Rb1 S3 Sn1 Tl1 (Cmcm) / HSE06 / calculated band gap 2.07 eV
C2 N3 S3 (P2_1/c) / r2SCAN+rVV10 / bandgap pressure coefficient α_P -185 meV/GPa / calculated band gap volume deformation potential 2.54 eV / calculated V(∂E_g^dir/∂V) 2.66 eV / slope of ln(magnetic moment) vs. ln(volume) 2.03 / bulk modulus (K) 13.7 GPa
MnFeN2 (R3m) / r2SCAN / interband imaginary permittivity ε″ at 0.5 eV 39 / interband imaginary permittivity ε″ at 0.75 eV 29 / interband imaginary permittivity ε″ at 1 eV 27 / interband imaginary permittivity ε″ at 1.25 eV 18 / interband imaginary permittivity ε″ at 1.5 eV 18 / interband imaginary permittivity ε″ at 2 eV 16
S4 Sn1 Zn2 (I-42m) / r2SCAN / density-of-states mass of conduction electrons 0.29 m_e / N_c at 300 K 3.9e+18 cm⁻³ / splitting between the lowest and second-lowest conduction bands 1.32 eV / hole effective mass 0.98 m_e / density-of-states mass m_d* for holes 1.7 m_e / VB effective density of states at 300 K 5.4e+19 cm⁻³
Al1 Ba2 In1 O5 (P6_3/mmc) / HSE06 / calculated band gap 3.43 eV
Fe1 N1 O1 (I4/mmm) / r2SCAN / Fe 3d electron count per atom (filled states) 6.0 / occupied Fe 3d band center relative to the valence band maximum -4.05 eV / O 2p electron count per atom (filled states) 5.2 / occupied O 2p band center relative to the valence band maximum -4.78 eV / N 2p electron count per atom (filled states) 3.2 / occupied N 2p band center relative to the valence band maximum -7.20 eV
Cl6 Cs1 Sb1 Sr1 (P312) / r2SCAN+rVV10 / shortest Sb–Cl bond length 2.67 Å / shortest Sr–Cl bond length 2.88 Å / shortest Cs–Cl bond length 3.43 Å
Ag1 S4 Y5 (C2/m) / r2SCAN (remark: metallic, and in good metals electrons carry most of the heat) / ratio of bulk modulus to shear modulus 1.89 / longitudinal wave velocity 5.35 km s⁻¹ / transverse sound velocity 2.98 km s⁻¹ / v_m 3.32 km s⁻¹ / Debye temperature θ_D 352 K / lower limit of lattice thermal conductivity 0.80 W/m·K